First-principles data

- AlMn (P4/mmm): MS2 (remark: not the ground state) density of states within about 0.4 eV of the Fermi energy 1.219 states/eV per atom, highest spin moment of any atom 1.879 Bohr magnetons [experiment: AlMn (τ, P4/mmm): ordered moment = 1.94 μB (for Mn)]